{"compound": "CsC2N5", "space_group": "C2/c, monoclinic", "method": "ωB97X", "calculated largest spacing between adjacent energy levels near the Fermi level [eV]": 10.62, "calculated electronic gap between occupied and empty levels [eV]": 10.62}
{"compound": "TaW2MoP4", "space_group": "P3m1, trigonal", "system": "B substituting for P (next to 3 Mo and 3 W), sublattice concentration 1/16", "method": "DFT-HSE06", "density of states within about 0.4 eV of the Fermi energy [states/eV per atom]": 0.329}
{"compound": "Ag2GeS3", "space_group": "Cmc21, orthorhombic", "system": "Cd substituting for Ag, Cd doping level: 25%", "method": "DFT-r2SCAN", "unit-cell parameter a [angstrom]": 11.71, "length of lattice vector b [angstrom]": 6.943, "c lattice constant [angstrom]": 6.760, "average bond length at the dopant site (4 nearest neighbors) [angstrom]": 2.555, "change in cell volume per atom [%]": 1.641}
{"compound": "MoAlN2 (11-20)", "space_group": "P3m1, trigonal", "system": "d_slab = 7.5 Å", "method": "r²SCAN+SOC", "remark": "doubtful: it includes the strain energy of another functional's geometry", "surface formation energy [J/m2]": 1.2}
{"compound": "Cr23C6", "space_group": "Fm-3m, cubic", "system": "Ga substituting for Cr (4-fold site), sublattice concentration 1/23", "method": "DFT-PBEsol", "density of states within about 0.4 eV of the Fermi energy [states/eV per atom]": 0.885}
{"compound": "Ba4SbSe2Br", "space_group": "I4/mmm", "system": "neutral Ba vacancy (next to 2 Br, 2 Sb and 2 Se), 32-atom cell, from the pure elements", "method": "DFT-PBEsol", "defect formation energy [eV]": 4.0}
{"compound": "Cs2AgAuCl6", "space_group": "I4/mmm", "system": "(100) surface, 3.6 Å film", "method": "MACE-MPA-0 (machine-learned potential)", "surface formation energy [J/m2]": 0.1}
{"compound": "SrHfP2O8", "space_group": "C2/m, monoclinic", "system": "Ge substituting for P, sublattice concentration 1/6", "method": "r²SCAN+D3(BJ)", "M_tot per cell [Bohr magnetons]": 1, "largest on-site spin moment [Bohr magnetons]": 0.740}